Computed values

Q: What does r2SCAN meta-GGA give for SrGaGe (space group Imm2)?
A: The plasma frequency is 3.79 eV, the rms Fermi velocity is 6.13 ×10⁵ m/s, the resistivity times mean free path is 22.3 ×10⁻¹⁶ Ω m², the lowest plasma frequency is 2.60 eV, the highest plasma frequency is 4.45 eV and the resistivity times mean free path along best axis is 16.4 ×10⁻¹⁶ Ω m².

Q: What does r2SCAN meta-GGA give for Ba2GeSi (space group Amm2)?
A: The plasma frequency is 1.67 eV, the rms Fermi velocity is 3.74 ×10⁵ m/s, the resistivity times mean free path is 76.4 ×10⁻¹⁶ Ω m², the lowest plasma frequency is 0.97 eV, the highest plasma frequency is 2.34 eV and the resistivity times mean free path along best axis is 44.0 ×10⁻¹⁶ Ω m².

Q: What does r2SCAN meta-GGA give for Y2AuAl6Ge4 (space group R-3m)?
A: The plasma frequency is 3.98 eV, the rms Fermi velocity is 7.47 ×10⁵ m/s, the resistivity times mean free path is 24.2 ×10⁻¹⁶ Ω m², the lowest plasma frequency is 1.49 eV, the highest plasma frequency is 4.76 eV and the resistivity times mean free path along best axis is 17.0 ×10⁻¹⁶ Ω m².

Q: What does r2SCAN meta-GGA give for Ti3TaCo2 (space group P4/mmm)?
A: The plasma frequency is 3.85 eV, the rms Fermi velocity is 3.36 ×10⁵ m/s, the resistivity times mean free path is 12.3 ×10⁻¹⁶ Ω m², the lowest plasma frequency is 2.71 eV, the highest plasma frequency is 4.30 eV and the resistivity times mean free path along best axis is 9.94 ×10⁻¹⁶ Ω m².

Q: What does r2SCAN meta-GGA give for V6PtSn (space group Pm-3)?
A: The plasma frequency is 1.64 eV, the rms Fermi velocity is 1.25 ×10⁵ m/s and the resistivity times mean free path is 25.7 ×10⁻¹⁶ Ω m².

Q: What does r2SCAN meta-GGA give for La5RhGe2 (space group Pbam)?
A: The plasma frequency is 1.64 eV, the rms Fermi velocity is 2.14 ×10⁵ m/s, the resistivity times mean free path is 43.4 ×10⁻¹⁶ Ω m², the lowest plasma frequency is 1.09 eV, the highest plasma frequency is 2.32 eV and the resistivity times mean free path along best axis is 23.6 ×10⁻¹⁶ Ω m².

Task: estimate the r2SCAN meta-GGA result for V2Mo4Ga3C3 (space group C2/c).
Answer: plasma frequency 3.69 eV, rms Fermi velocity 3.35 ×10⁵ m/s, resistivity times mean free path 13.4 ×10⁻¹⁶ Ω m², lowest plasma frequency 2.03 eV, highest plasma frequency 4.33 eV and resistivity times mean free path along best axis 10.0 ×10⁻¹⁶ Ω m²

Task: estimate the r2SCAN meta-GGA result for LaMg2Pd2Ga2 (space group R-3m).
Answer: plasma frequency 4.83 eV, rms Fermi velocity 6.15 ×10⁵ m/s, resistivity times mean free path 13.8 ×10⁻¹⁶ Ω m², lowest plasma frequency 3.48 eV, highest plasma frequency 5.37 eV and resistivity times mean free path along best axis 11.7 ×10⁻¹⁶ Ω m²

Q: What does r2SCAN meta-GGA give for Zr3NiIr2Al3 (space group P-62m)?
A: The plasma frequency is 3.52 eV, the rms Fermi velocity is 4.31 ×10⁵ m/s, the resistivity times mean free path is 19.0 ×10⁻¹⁶ Ω m², the lowest plasma frequency is 1.69 eV, the highest plasma frequency is 5.62 eV and the resistivity times mean free path along best axis is 7.95 ×10⁻¹⁶ Ω m².

Q: What does r2SCAN meta-GGA give for TiWIr6 (space group P4/mmm)?
A: The plasma frequency is 5.28 eV, the rms Fermi velocity is 7.24 ×10⁵ m/s, the resistivity times mean free path is 13.7 ×10⁻¹⁶ Ω m², the lowest plasma frequency is 5.23 eV, the highest plasma frequency is 5.31 eV and the resistivity times mean free path along best axis is 13.5 ×10⁻¹⁶ Ω m².

Task: estimate the r²SCAN+rVV10 result for VBSe3 (space group R-3).
Answer: plasma frequency 1.76 eV, rms Fermi velocity 2.16 ×10⁵ m/s, resistivity times mean free path 42.1 ×10⁻¹⁶ Ω m², lowest plasma frequency 1.51 eV, highest plasma frequency 2.16 eV and resistivity times mean free path along best axis 39.3 ×10⁻¹⁶ Ω m²

Q: What does r2SCAN meta-GGA give for CuAl2Se4 (space group P-42m)?
A: The plasma frequency is 2.52 eV, the rms Fermi velocity is 3.06 ×10⁵ m/s, the resistivity times mean free path is 25.2 ×10⁻¹⁶ Ω m², the lowest plasma frequency is 1.23 eV, the highest plasma frequency is 2.96 eV and the resistivity times mean free path along best axis is 19.4 ×10⁻¹⁶ Ω m².

Task: estimate the r2SCAN meta-GGA result for Ga6Al (space group P4/nbm).
Answer: plasma frequency 6.49 eV, rms Fermi velocity 9.16 ×10⁵ m/s, resistivity times mean free path 11.4 ×10⁻¹⁶ Ω m², lowest plasma frequency 6.36 eV, highest plasma frequency 6.55 eV and resistivity times mean free path along best axis 11.2 ×10⁻¹⁶ Ω m²

Task: estimate the r2SCAN meta-GGA result for Ca3Ir2Ga3 (space group Pnma).
Answer: plasma frequency 1.84 eV, rms Fermi velocity 2.48 ×10⁵ m/s, resistivity times mean free path 39.1 ×10⁻¹⁶ Ω m², lowest plasma frequency 1.21 eV, highest plasma frequency 2.12 eV and resistivity times mean free path along best axis 30.2 ×10⁻¹⁶ Ω m²

Task: estimate the r2SCAN meta-GGA result for YAgAl2 (space group Cmcm).
Answer: plasma frequency 3.72 eV, rms Fermi velocity 5.15 ×10⁵ m/s, resistivity times mean free path 20.4 ×10⁻¹⁶ Ω m², lowest plasma frequency 3.43 eV, highest plasma frequency 4.00 eV and resistivity times mean free path along best axis 16.4 ×10⁻¹⁶ Ω m²

Task: estimate the r2SCAN meta-GGA result for Y4P3S (space group I4/mmm).
Answer: plasma frequency 3.89 eV, rms Fermi velocity 8.08 ×10⁵ m/s, resistivity times mean free path 26.3 ×10⁻¹⁶ Ω m², lowest plasma frequency 3.75 eV, highest plasma frequency 3.97 eV and resistivity times mean free path along best axis 25.1 ×10⁻¹⁶ Ω m²

Q: What does r2SCAN meta-GGA give for V3Rh5 (space group Amm2)?
A: The plasma frequency is 3.51 eV, the rms Fermi velocity is 3.31 ×10⁵ m/s, the resistivity times mean free path is 14.3 ×10⁻¹⁶ Ω m², the lowest plasma frequency is 2.79 eV, the highest plasma frequency is 3.97 eV and the resistivity times mean free path along best axis is 11.3 ×10⁻¹⁶ Ω m².

Q: What does r2SCAN meta-GGA give for Fe3Co (space group R-3m)?
A: The plasma frequency is 6.43 eV, the rms Fermi velocity is 7.53 ×10⁵ m/s, the resistivity times mean free path is 10.6 ×10⁻¹⁶ Ω m², the lowest plasma frequency is 6.39 eV, the highest plasma frequency is 6.53 eV and the resistivity times mean free path along best axis is 9.37 ×10⁻¹⁶ Ω m².

Task: estimate the r2SCAN meta-GGA result for ZrTiCo4 (space group F-43m).
Answer: plasma frequency 3.20 eV, rms Fermi velocity 2.93 ×10⁵ m/s, resistivity times mean free path 15.3 ×10⁻¹⁶ Ω m² and spin polarisation of current 53 %

Task: estimate the r2SCAN meta-GGA result for Ti2Rh3Sn2 (space group R3m).
Answer: plasma frequency 1.34 eV, rms Fermi velocity 1.19 ×10⁵ m/s, resistivity times mean free path 35.8 ×10⁻¹⁶ Ω m², lowest plasma frequency 1.28 eV, highest plasma frequency 1.45 eV and resistivity times mean free path along best axis 29.0 ×10⁻¹⁶ Ω m²

Task: estimate the r2SCAN meta-GGA result for Zr8Mn (space group I4/mmm).
Answer: plasma frequency 3.44 eV, rms Fermi velocity 2.82 ×10⁵ m/s, resistivity times mean free path 13.0 ×10⁻¹⁶ Ω m², lowest plasma frequency 3.37 eV, highest plasma frequency 3.58 eV and resistivity times mean free path along best axis 11.9 ×10⁻¹⁶ Ω m²

Task: estimate the r2SCAN meta-GGA result for Y6Rh5Pd (space group Cmmm).
Answer: plasma frequency 3.99 eV, rms Fermi velocity 5.05 ×10⁵ m/s, resistivity times mean free path 18.1 ×10⁻¹⁶ Ω m², lowest plasma frequency 3.60 eV, highest plasma frequency 4.23 eV and resistivity times mean free path along best axis 17.1 ×10⁻¹⁶ Ω m²

Task: estimate the r2SCAN meta-GGA result for Ca6Pt2Au (space group Immm).
Answer: plasma frequency 3.28 eV, rms Fermi velocity 5.94 ×10⁵ m/s, resistivity times mean free path 27.8 ×10⁻¹⁶ Ω m², lowest plasma frequency 3.07 eV, highest plasma frequency 3.48 eV and resistivity times mean free path along best axis 25.2 ×10⁻¹⁶ Ω m²

Q: What does r2SCAN meta-GGA give for Ca2Ag3Au2 (space group C2/m)?
A: The plasma frequency is 5.02 eV, the rms Fermi velocity is 8.09 ×10⁵ m/s, the resistivity times mean free path is 16.7 ×10⁻¹⁶ Ω m², the lowest plasma frequency is 4.80 eV, the highest plasma frequency is 5.31 eV and the resistivity times mean free path along best axis is 15.5 ×10⁻¹⁶ Ω m².

Q: What does r2SCAN meta-GGA give for Cu2AsTeSe2 (space group Cmc21)?
A: The plasma frequency is 2.23 eV, the rms Fermi velocity is 2.93 ×10⁵ m/s, the resistivity times mean free path is 29.9 ×10⁻¹⁶ Ω m², the lowest plasma frequency is 1.91 eV, the highest plasma frequency is 2.73 eV and the resistivity times mean free path along best axis is 21.1 ×10⁻¹⁶ Ω m².

Task: estimate the r2SCAN meta-GGA result for CsHg2 (space group Imma).
Answer: plasma frequency 2.72 eV, rms Fermi velocity 4.16 ×10⁵ m/s, resistivity times mean free path 30.2 ×10⁻¹⁶ Ω m², lowest plasma frequency 2.47 eV, highest plasma frequency 2.99 eV and resistivity times mean free path along best axis 25.3 ×10⁻¹⁶ Ω m²

Task: estimate the r2SCAN meta-GGA result for Sc4Rh2CuIn (space group R-3m).
Answer: plasma frequency 4.06 eV, rms Fermi velocity 4.50 ×10⁵ m/s, resistivity times mean free path 14.2 ×10⁻¹⁶ Ω m², lowest plasma frequency 4.00 eV, highest plasma frequency 4.19 eV and resistivity times mean free path along best axis 13.7 ×10⁻¹⁶ Ω m²

Task: estimate the r2SCAN meta-GGA result for ordered Ba0.5Ca0.5Pt5 (space group Pmmm).
Answer: plasma frequency 4.52 eV, rms Fermi velocity 5.27 ×10⁵ m/s, resistivity times mean free path 13.5 ×10⁻¹⁶ Ω m², lowest plasma frequency 4.16 eV, highest plasma frequency 5.14 eV and resistivity times mean free path along best axis 9.98 ×10⁻¹⁶ Ω m²

Q: What does r2SCAN meta-GGA give for Ba3Au2In (space group P4/mmm)?
A: The plasma frequency is 3.91 eV, the rms Fermi velocity is 5.20 ×10⁵ m/s, the resistivity times mean free path is 18.4 ×10⁻¹⁶ Ω m², the lowest plasma frequency is 3.36 eV, the highest plasma frequency is 4.16 eV and the resistivity times mean free path along best axis is 15.3 ×10⁻¹⁶ Ω m².

Task: estimate the r2SCAN meta-GGA result for Zr2Cu2Ga3 (space group Cmcm).
Answer: plasma frequency 2.84 eV, rms Fermi velocity 4.58 ×10⁵ m/s, resistivity times mean free path 29.8 ×10⁻¹⁶ Ω m², lowest plasma frequency 2.12 eV, highest plasma frequency 3.62 eV and resistivity times mean free path along best axis 19.0 ×10⁻¹⁶ Ω m²

Q: What does r2SCAN meta-GGA give for Y2ScZr (space group Amm2)?
A: The plasma frequency is 2.23 eV, the rms Fermi velocity is 2.33 ×10⁵ m/s, the resistivity times mean free path is 25.2 ×10⁻¹⁶ Ω m², the lowest plasma frequency is 1.40 eV, the highest plasma frequency is 3.01 eV and the resistivity times mean free path along best axis is 15.1 ×10⁻¹⁶ Ω m².

Task: estimate the r2SCAN meta-GGA result for LaAu3Al4 (space group P4/mmm).
Answer: plasma frequency 5.56 eV, rms Fermi velocity 7.26 ×10⁵ m/s, resistivity times mean free path 12.6 ×10⁻¹⁶ Ω m², lowest plasma frequency 3.72 eV, highest plasma frequency 6.28 eV and resistivity times mean free path along best axis 10.0 ×10⁻¹⁶ Ω m²